Computed values

| crystal | case | method | remark | initial mean Bader charge of surface O later bonded to 1 added H [e] | average Bader charge on surface O atoms with 1 added H, after surface modification [e] | average backbond length to Al before the modification for surface O bound to 1 of the added H (intact backbonds only) [Å] | mean d(O–Al) of intact back bonds, post-modification, surface O with 1 added H [Å] |
|---|---|---|---|---|---|---|---|
| fluorinated α-Al$_{2}$O$_{3}$(0001) (15.3 bridging F/nm²) after adsorption of 4.4 HF/nm² | lateral cell area of 1.37 nm² | r2SCAN+rVV10 | a rebuilt layer, which a real surface needn't reach | -1.72 | -1.52 | 1.917 | 1.928 |